First-principles data

We ran LC-ωPBE-D3(BJ)/SMD//B3LYP-D4 on InCl2(H2O)–NH2 + H3O⁺(aq) (In–N acid hydrolysis, InN cluster model) (hydrolytic pathway, 1 M etchant, 3 added explicit waters) (remark: this method missed its lab check; the change with temperature is unreliable; the metal has fewer neighbors than in many solids, so may react far more easily than its film; the metal may hold too few waters; ωB97M-V's barriers on metals are below measured ones) and found that its lg(k/s⁻¹) per bond from Eyring theory at 80 °C and c(etchant) = 1 mol/L is 3.4 and its lg(k/s⁻¹) per bond from Eyring theory at 160 °C and c(etchant) = 1 mol/L is 5.1.